{"formula": "Ru(CO)5 adsorbed on NH-precovered Ru(0001) with 7.5 NH per nm²", "case": "slab cell with a surface area of 1.59 nm²", "xc": "RPBE//rev-vdW-DF2", "remark": "the same calculation in rev-vdW-DF2 missed its lab check on clean surfaces; a ligand is bound by another atom than usual; an adsorbed state may be short-lived; it may split as it lands; the layer has a lower arrangement that the search missed", "Ead (negative = bound) [eV]": -1.63, "ΔE_ads relative to the clean surface (positive = weaker adsorption) [eV]": 0.52}
{"formula": "HNMe2 adsorbed on hydroxylated monoclinic ZrO2(001), with 7.5 bridging OH per nm²", "case": "non-dissociative adsorption, θ = 0.93 nm⁻²", "xc": "RPBE-D3//r²SCAN+rVV10", "remark": "not checked against measurements", "energy of adsorption, negative when adsorption is favorable [eV]": -0.90}
{"formula": "Rh(EtCp)(chd) adsorbed on Rh(211) precovered with 7.9 NH per nm²", "case": "1.78 nm² cell, chd: 1,3-cyclohexadiene", "xc": "r²SCAN+rVV10//rev-vdW-DF2", "remark": "the same calculation in rev-vdW-DF2 missed its lab check on clean surfaces; the slab's lower magnetic state isn't used", "Ead (negative = bound) [eV]": -1.39}
{"formula": "CoCp2 adsorbed on bare bixbyite Y2O3(111)", "case": "non-dissociative adsorption, θ = 0.52 nm⁻²", "xc": "HSE06-D3//r²SCAN+rVV10", "remark": "not checked against measurements; partly dissociated, with a bond stretched by over 18%", "energy of adsorption, negative when adsorption is favorable [eV]": -1.57}